DFT results

ordered Mg₀.₂₅Zn₀.₇₅Se (P-43m), Sn on the Zn site (Sn_Zn), chemically ordered alloy by r²SCAN → QTAIM charge of the Sn atom with the defect in the +2 charge state 1.34 e, QTAIM charge of the Sn atom with the defect in the +1 charge state 1.07 e, QTAIM charge of the Sn atom with the defect in the 0 charge state 0.91 e
α-quartz silicon(IV) oxide (P3₂21), defect pair of a Na interstitial and Ge on the Si site (Naᵢ–Ge_Si), net spin moment: 0 μB for charge +1, 1 μB for charge 0, metastable defect configuration for charge 0 by r²SCAN (remark: one charge is never the lowest (negative U)) → mass-weighted lattice relaxation ΔQ between the +1 and 0 charge states 5.01 amu^½ Å, ΔR_max between charge states +1 and 0 0.45 Å
zinc-blende Si₀.₅Ge₀.₅, defect pair of a F interstitial and B on the Ge site (Fᵢ–B_Ge), an ordered alloy, charge -1, spin 1/2, about Cs symmetry, nucleus: Si with 4 Ge at 2.38 to 2.40 Å, 5.54 Å from the atom with the most spin, mean of 2 alike by PBEsol on HSE06 geometries (remark: this charge is never the stable one; probably depends on the cell's size) → net spin within the atom's Voronoi cell 0.020 electrons
the aqueous equilibrium [Ru(OH)4(H2O)2] + C2H8O7P2 ⇌ [Ru(C2H5O7P2)(OH)(H2O)2] + 3 H2O, ligand, in any protonation state: 1-hydroxyethane-1,1-diphosphonate by LC-ωPBE-D3(BJ)/SMD//B3LYP-D4 with no outer waters (remark: not checked against measurements, and ωB97M-V/SMD's mean absolute error on binding constants is 9.3 log units) → base-10 logarithm of the equilibrium constant at 25 °C 19.2
unmodified aluminum (111), ordered monolayer of the phosphonic acid C8H19O3P (R-PO(OH)2 → RPO3* + H2, R = octyl), 4.84 molecules/nm², 1 per cell by rev-vdW-DF2 (remark: not checked against measurements) → WF of the uncoated surface 4.32 eV
Ta2AlC (P63/mmc), Zr migration by the vacancy mechanism, starting from Zr on Al's site and a vacancy of Al, whose lowest pair has Zr moved to Ta's site by optB86b-vdW on r2SCAN geometries (remark: the same calculation in r2SCAN missed its lab check; diffusion in real samples may be far faster) → activation energy of diffusion with equilibrium vacancies, referenced to bulk Al 3.97 eV
aluminium nitride, defect pair of a vacancy on the Al sublattice and C on the N site (V_Al–C_N), net spin moment: 0 μB for charge 0, 1 μB for charge -1, metastable defect configuration for charge 0 by HSE06 (remark: one charge is never the lowest (negative U); the same atoms are lower as another defect; a lower electronic state was found; such values missed their lab check) → PL band width W(0 K) for electron capture by the 0 state 0.41 eV
aqueous-phase rupture of the Nb–N linkage in NbO(OH)₂-NHNbO(OH)₂, a molecular model of surface-oxidised niobium nitride, by water alone, hydrolysis in pure water, 3 additional explicit water molecules by LC-ωPBE-D3(BJ)/SMD//B3LYP-D4 (remark: this method missed its lab check; the metal has fewer neighbors than in many solids, so may react far more easily than its film; the metal may hold too few waters; ωB97M-V's barriers on metals are below measured ones; forms with a further bridge, which can be much lower, were left out) → Gibbs free energy barrier at 25 °C (largest rise from the reactants or any preceding minimum) 31.2 kJ/mol, log10 of the Eyring rate constant per bond (s⁻¹) in pure water at 25 °C 7.3
C interstitial near the interface of SiO₂ on both c-plane faces of 4H-SiC (model no. 3), 0.9 Å into the amorphous SiO2 from interface 1, the Si face, (0001), of 4H-SiC against SiO2, bonded to 1 C + 1 H at charge +2, bonded to 1 C + 1 H + 1 Si at charge -2 by HISS (remark: one site in one model; one charge is only metastable; the defect moves or rebonds away from this site; the same calculation in HSE06 missed its lab check) → (0/-1) charge transition level above the VBM of 4H-SiC 3.93 eV, (-1/-2) charge transition level above the VBM of 4H-SiC 4.44 eV
amorphous Ga-Zn oxide (Ga:Zn = 1:1), O atom (neighbours Ga at 1.82 Å (which has 4 O), Zn at 1.89 Å (3 O), Ga at 1.91 Å (4 O); 2.81 Å from the defect) at an O vacancy (charge 0; the missing O was bonded to 2 Ga and 1 Zn; nearest metals Zn at 1.4 Å, Ga at 1.7 Å, Ga at 3.0 Å, Ga at 3.1 Å and Ga at 3.4 Å), 1 eV broadening, energy scale calibrated to ZnO's measured peak by r2SCAN with a full core hole (remark: not checked against measurements; a learned potential made the glass) → O K-edge absorption intensity at the top of peak 1 of 4 (as a cross section) 0.84 Mb, O K-edge XAS peak cross-section (peak 2 of 4) 0.93 Mb, O K-edge absorption cross section at the 3rd of 4 peaks 1.05 Mb, absolute height of the 4th of 4 oxygen K-edge XAS peaks 0.38 Mb
rutile SnO2 (P42/mnm), N on O's site next to Zn on Sn's site, charge 0, spin 1/2, about C1 symmetry, nucleus: O with 3 Sn at 2.05 to 2.08 Å, 2.8 Å from the atom with the most spin by DD-PBE0 on HSE06 geometries → ¹⁷O isotropic hyperfine coupling constant -9.15 MHz, anisotropic part b of the ¹⁷O hyperfine interaction (A∥ = a_iso + 2b) -4.67 MHz, CQ(¹⁷O) 6.45 MHz, net spin within the atom's Voronoi cell 0.025 electrons
clean Ge(001)-(2×1), reaction NH3(g) → NH2* + H* (dissociative adsorption; NH2 goes to the Ge atom and H to the Sn atom) at neighbouring atoms of two dimers in one row (bare Ge and bare Sn), 2.56 nm² surface cell by r2SCAN+rVV10 (remark: this method missed its lab check on barriers) → activation energy from the adsorbed state 1.51 eV, relative energy of the transition state (zero = separated reactants) 0.30 eV, Ea,rev 0.72 eV
bare InN(10-10) surface, reaction GeH4(g) → GeH3* + H* (dissociative adsorption; GeH3 goes to the N atom and H to the In atom) at two top atoms that face each other across a trough (bare In and bare N), 1.61 nm² surface cell by rev-vdW-DF2//r2SCAN+rVV10 (remark: r2SCAN+rVV10 missed its lab check on barriers) → activation energy from the adsorbed state 0.21 eV, relative energy of the transition state (zero = separated reactants) -0.16 eV, Ea,rev 1.12 eV, max(Ej − Ei) over all states i and later states j of the reaction path 0.21 eV
amorphous In-Ga-Zn oxide (In:Ga:Zn = 1:3:6), Ga atom (bonded to 5 O; 3.18 Å from the defect) at interstitial H (charge -1; as a hydroxyl; nearest metals Zn at 2.6 Å, Zn at 2.6 Å, Zn at 2.6 Å, Ga at 2.6 Å and Zn at 2.8 Å) by LAK on r2SCAN geometries (remark: such values missed their lab check; a learned potential made the glass; it may ionize in a larger cell; metals trap two of the electrons, and in HSE06 such forms are almost never as stable as charge +1; includes a lasting rearrangement of the glass) → ⁷¹Ga QCC (C_Q) -26.1 MHz
a-In-Zn-O (cation ratio In:Zn = 2:1), O atom (neighbours In at 2.06 Å (which has 5 O), In at 2.09 Å (5 O), In at 2.13 Å (5 O)), pristine structure from quench run 8, 1 eV line broadening, absolute energy scale set by the measured peak of ZnO by r2SCAN with half a core hole (remark: such values missed their lab check; a learned potential made the glass) → oxygen K-edge photoabsorption onset (defined by σ reaching 0.25 Mb) 531.40 eV, O K-edge absorption centroid position in the 528–548 eV window 538.09 eV, 1st peak energy in O K-XANES (of 2 peaks) 533.3 eV, hν at the 2nd of 2 O K-edge absorption maxima 536.4 eV
polar Pca2_1 Hf₀.₅Zr₀.₅O₂(001) slab between the (111) faces of two rhodium electrodes shorted together, monodomain ordered-alloy ferroelectric 8 cation layers thick, fcc Rh constrained to its in-plane lattice, abrupt interfaces, polarization with respect to Fm-3m fluorite by RPBE on r2SCAN+rVV10 geometries (remark: the same calculation in HSE06 missed its lab check; the electrode is strained by up to 5.4%) → hole Schottky barrier height with polarization pointing toward the interface 1.62 eV
titanium (P6₃/mmc), self-supporting film (orientation (10-11), thickness 0.45 nm), 4-atomic-layer slab, Ti-terminated on both sides with an unrelaxed first interlayer spacing of 0.37 Å by r²SCAN (remark: not checked against measurements; magnetic here, unlike the bulk, perhaps spuriously) → per-atom excess energy E_exc vs. bulk (0 K) 0.853 eV per atom, excess energy normalized by the nominal surface area at 0 K 1.76 J m-2
aqueous-phase H₃PO₄ attack cleaving the Ti–N linkage of the TiF₃-NHTi(OH)₃ cluster representing an oxidized titanium nitride surface, microsolvated by 3 extra waters, 1 mol/L etchant, metal binds the entering ligand first by r2SCAN-D4/SMD//B3LYP-D4 (remark: this method missed its lab check; the change with temperature is unreliable; rough, as its top isn't a saddle; the metal has fewer neighbors than in many solids, so may react far more easily than its film; the metal may hold too few waters; ωB97M-V's barriers on metals are below measured ones; forms with a further bridge, which can be much lower, were left out) → log10 k (Eyring, per bond, k in s⁻¹, 80 °C, 1 M etchant) 8.5, log10 k (Eyring, per bond, k in s⁻¹, 160 °C, 1 M etchant) 9.7
Ru(0001) with one hcp-bound O atom per four top-layer Ru atoms (2×2 periodicity), C atom (bonded to 2 H and 2 C; one of 2 alike) of intact adsorbed BuPO3H2, coverage 0.57 × 10¹⁴ cm⁻² by PBEsol ΔSCF on r2SCAN+rVV10 geometries (remark: not checked against measurements) → core-level C 1s binding-energy shift (relative to C bonded to 2 H and 2 C in gaseous BuPO3H2, a mean over 2 such atoms, after adding the adsorbate-free surface's work function) -1.15 eV
m-zirconium(IV) oxide, defect pair of Sr on the Zr site and N on the O site (Sr_Zr–N_O), charge -1, at a 3-fold site of O, C1 symmetry, local vibrational mode: the only one, mainly a stretch of O-N by HSE06 at r2SCAN's lattice (remark: its lab check passed, but had no case like this; may lie within the host's longitudinal optical band) → harmonic frequency 904 1/cm
surface-hydroxylated α-Al₂O₃(0001) with bridge-bonded OH at an areal density of 15.3 nm⁻², loss peak (mostly the umbrella of CH3 bonded to Si) in the infrared difference spectrum (after less before, reacting groups only, field normal to the surface, 20 cm-1 line width) of the step O-SiMe3* + ZnEt2 → O-ZnEt* + SiMe3Et (earlier: SiMe3(NMe2) binds at O-H and loses NMe2 as HNMe2), cell area 1.4 nm² by r2SCAN+rVV10 (remark: such values missed their lab check in r2SCAN+rVV10; the product may have lower forms) → harmonic vibrational frequency 1257 1/cm
the aqueous cleavage of the Si-H bond of SiH(SiH3)2-H (a cluster model of silicon) by HF, 2 further explicit waters, etchant at 1 mol/L, associative path by LC-ωPBE-D3(BJ)/SMD//B3LYP-D4 (remark: this method missed its lab check) → ΔG(separated reactants → reactant complex) at 25 °C 27.5 kJ/mol, ΔG‡(TS1) relative to separated reactants (Si–F formation + 2 H transfers, 25 °C) 123.2 kJ/mol, ΔG(INT) vs. separated reactants (adduct, 25 °C) 119.1 kJ/mol, Gibbs free energy change from the separated reactants to the product complex at 25 °C -25.3 kJ/mol
dissociation of adsorbed Si₃H₈ into SiH₃SiHSiH₃* and H* on Si-terminated Mo₃Si(110) bearing 3.0 CO per nm², surface cell area 1.35 nm² by rev-vdW-DF2 (remark: this method missed its lab check on clean surfaces' barriers; it may split as it lands) → Ea from the adsorbed reactant 0.49 eV
tantalum disilicide (P6₂22), V in solid solution, chemical-potential range limited by precipitation of the pure elements or by vacancies forming spontaneously, without other compounds as competing phases by optB86b-vdW on r2SCAN geometries (remark: the same calculation in r2SCAN missed its lab check; this route is in doubt) → equilibrium activation energy for diffusion by the Ta vacancy mechanism, relative to its most stable site (Ta-rich limit) 8.42 eV, Q (V_Ta mechanism, equilibrium, Si-rich, from the most stable site) 7.06 eV
4H-carborundum, defect pair of Cl on the C site and a C antisite on the Si site (Cl_C–C_Si), C_h–Si_k site pair, total magnetization 0 μ_B (q = +1) and 1 μ_B (q = 0) by DD-r2SCAN + one-dimensional multiphonon theory with HSE06 coupling (remark: from an extrapolated curve; near or past the s-wave limit, so it only shows fast capture; such values missed their lab check badly, and real capture can be far faster) → direct MPE electron capture cross section at 300 K (initial charge +1) 3.9e-13 cm²
trisilylamine adsorbed on clean Ni(111), molecular adsorbate, areal density 1.20 nm⁻² by vdW-DF2 (remark: the same calculation in r2SCAN+rVV10 missed its lab check; at best metastable, as a reacted form is lower in r2SCAN+rVV10) → adsorption energy E_ads (negative = exothermic) -0.59 eV
zinc monoselenide, zinc divacancy (V_Zn–V_Zn), most stable geometry for each charge state by r²SCAN (remark: the pair may not be bound; not checked against measurements) → (2-/3-) thermodynamic transition level above the valence band edge 1.01 eV, linear pressure coefficient of ε(-2/-3) − E_VBM -36 meV/GPa, pressure coefficient of EC − ε(-2/-3) 102 meV/GPa
Si₃Ge (P-4m2) with a substitutional Pb concentration of 3.8×10²⁰/cm³ (1.04% of Si lattice sites), chemically ordered alloy, neutral supercell dopants, site coordinated by 2 Si + 2 Ge, host r2SCAN lattice constants, mm2 site symmetry, SOC neglected by TASK on r2SCAN geometries (remark: the same calculation in HSE06 missed its lab check; another form is close in energy, and other methods may prefer it) → computed Eg(doped) − Eg(undoped), taken between host-like band edges -0.034 eV
gas-phase dissociative ionization e⁻ + Pt(CO)3(SMe2) → Pt(CO)2(SMe2) + CO⁺ + 2 e⁻ by r2SCAN-D4//ωB97X-D3(BJ) (remark: not checked against measurements) → thermochemical threshold Eth(0 K) 14.75 eV
a free-standing (100) film of 6 cation layers cut from polar orthorhombic (Pca21) HfO2, polar axis c, 1×2 cell, bare, doped with 1 Al for Hf and 1 F for O per 51 Å² cell, dopants in the middle layers by one-shot HSE06 on r2SCAN+rVV10 orbitals and geometries (remark: not checked against measurements; the doped film is only metastable; includes a rearrangement of a face) → solution energy per Al, taking up corundum and HF and giving off monoclinic HfO₂ and H₂O -0.180 eV per Al
hydroxylated monoclinic HfO2(001), with 7.6 bridging OH per nm², C atom (in C8H25HfN4; bonded to 3 H and N; C-N 1.45 Å; one of 6 alike) of reacted Hf(NMe2)4 (turned into C8H25HfN4 (with H from the slab, on Hf and O)), coverage 0.95 per nm² by PBEsol ΔSCF on r2SCAN+rVV10 geometries (remark: not checked against measurements; other products may be lower) → carbon 1s core-electron binding-energy shift relative to C bonded to 3 H and N in gaseous Hf(NMe2)4, averaged over 8 such atoms 0.08 eV
disilicon dinitride oxide (Cmc2₁), K on the Si site (K_Si) by DD-RSH-CAM → r_min(K–O), charge state q = 0 2.30 Å, K displacement from the ideal lattice site, charge state 0 2.70 Å